Simulation summary

r2SCAN+rVV10 gives a cobalt(0001) coating on zirconia(001) (baddeleyite structure) (remark: this method failed a lab check: a work of adhesion's change between two substrates) an ideal work of separation of 1.58 J m⁻², a work of adhesion (capped at twice the metal surface energy) of 1.58 J m⁻² and an equilibrium contact angle of 112 °. In experiments on Co on ZrO2, the work of adhesion is 1.26 J/m² (liquid metal, in Ar + H2, sessile drop contact angle).
r2SCAN+rVV10 gives germanium(100) covered by dimolybdenum boride (001) (remark: this method failed a lab check: work of separation) an ideal work of separation of 3.53 J m⁻².
r2SCAN+rVV10 predicts that lead telluride (110) covered by lanthanum indate (100) has an ideal work of separation of 0.652 J m⁻², a minimum atom–atom distance between film and substrate of 2.39 Å and an interface dipole of -0.427 eV.
r2SCAN+rVV10 gives P42/mnm MgF2(100) on F-43m GaP(110) an ideal work of separation of 0.496 J m⁻², a minimum atom–atom distance between film and substrate of 1.95 Å and an interface dipole of -0.535 eV.
r2SCAN+rVV10 predicts that germanium monosulfide (100) covered by magnesium chloride (0001) has an ideal work of separation of 0.216 J m⁻², a minimum atom–atom distance between film and substrate of 3.48 Å and an interface dipole of -0.111 eV.
r2SCAN+rVV10 predicts that Zr3GeO8(001) covered by potassium iodide (100) has an ideal work of separation of 0.397 J m⁻², a minimum atom–atom distance between film and substrate of 2.96 Å and an interface dipole of -1.00 eV.
r2SCAN+rVV10 gives P42/mnm RuO2(100) on I41/amd ZrSiO4(100), fit 3 (remark: this method failed a lab check: work of separation) an ideal work of separation of 0.437 J m⁻².
r2SCAN+rVV10 gives strontium metaantimonate (10-12) covered by molybdenum trioxide (100) an ideal work of separation of 0.297 J m⁻², a minimum atom–atom distance between film and substrate of 2.46 Å and an interface dipole of -0.229 eV.